Calculated properties

When HfZrW2N4O4 (space group #1) is calculated with LAK (remark: doubtful: it includes the strain energy of another functional's geometry), the enthalpy of mixing ΔH_mix from the Pc end members HfWN2O2 and ZrWN2O2 is 0.314 meV per atom.